First-principles data

* N_O defect in a-In-Zn-O (In/Zn = 5/1), Fermi energy set to the CBM, with respect to ½N2 and ½O2: HSE06 (remark: a learned potential made the glass; not checked against measurements, and a related check on crystals missed; a single hole may be bound too weakly) σ(E_f) over sites, q = 0 0.24 eV
* clean AlAs (110), reaction CBr4(g) → CBr3* + Br* (dissociative adsorption; CBr3 goes to the As atom and Br to the Al atom) at two bonded surface atoms (bare Al and bare As), slab model with a 1.36 nm² lateral cell: rev-vdW-DF2//r2SCAN+rVV10 (remark: not checked against measurements) binding energy before reaction (negative if bound) -0.69 eV, reaction energy ΔE, separated reactants → product -2.55 eV
* CH2C(CH2)NH2 on Ni-terminated δ-Ni2Si(100), axes b < a < c: rev-vdW-DF2 (remark: this method missed its lab check) ΔE_form with CH4, NH3 and H2 gases as the energy reference 1.87 eV
* cyclo[C(CC)CHCH(O)CHCHCH]* + O* → cyclo[C(CC)CCH(O)CHCHCH]* + OH* on Mo(111): rev-vdW-DF2 C-H bond length in the transition state (breaking bond) 1.40 angstrom, H-O bond length in the transition state (forming bond) 1.24 angstrom, magnitude of the imaginary frequency at the transition state in the rigid-slab approximation 1381 cm⁻¹, net adsorbate charge at the transition state from Bader analysis -3.23 e, zero-point energy correction to the forward activation energy -0.11 eV
* the aqueous cleavage of the In-O bond of In(OH)2(H2O)-OIn(OH)2(H2O) (a cluster model of In2O3) by water, 3 further explicit waters, in pure water, hydrolysis: LC-ωPBE-D3(BJ)/SMD//B3LYP-D4 (remark: this method missed its lab check; the metal has fewer neighbors than in many solids, so may react far more easily than its film; the metal may hold too few waters; ωB97M-V's barriers on metals are below measured ones; forms with a further bridge, which can be much lower, were left out) largest free energy barrier at 25 °C measured from the reactants or any preceding minimum 39.6 kJ mol⁻¹, per-bond log10 TST rate (rate in s⁻¹) in water alone at T = 25 °C 5.9
* non-crystalline SiO2 with 4.1 surface OH groups per square nanometer, reaction [C2H3O2]* + Ru(chd)(CO)3 → [C2H3O2]Ru(chd)(CO)2* + CO (Ru(chd)(CO)3 = tricarbonyl(1,3-cyclohexadiene)ruthenium) at a full inhibitor layer of acetic acid (bound by AcOH + OH* → C2H3O2* + H2O; 3.4 per nm²), less one molecule per cell,, 1.45 nm² of surface per supercell: HSE06-D3(BJ)//r2SCAN+rVV10 (remark: not checked against measurements; from a constrained structure, not a true saddle; one patch of a glass that a learned potential made; the slab has a lower form) E_TS − E(separated reactants) 1.14 eV, E_a from the adsorbed state 1.84 eV
* Si(100)-(2×1):Cl with one Cl per dimer atom, GeCl4 adsorbed, 1.18 nm² periodic slab, gas held at 10 Pa: transition-state theory on HSE06-D3(BJ)//r2SCAN+rVV10 (remark: not checked against measurements) log₁₀ of the equilibrium fractional surface coverage of the undissociated molecule at 250 °C, reactions excluded -9.1
* anatase O2Ti, Ti-site Ru: G0W0@r2SCAN + r2SCAN relaxation energies (remark: less sure for a partly filled d or f shell; a charge may not be stable; the host's gap is unsure; a doubtful quasiparticle; not converged with the cell's size; not checked against measurements) E(−2/−1) - E_VBM 3.35 eV